{"formula": "D019 MoIr3", "case": "substitutional Au on the Ir site, 1 in 18", "xc": "LDA", "remark": "doubtful: it includes the strain energy of another functional's geometry", "substitution energy [eV]": 1.68}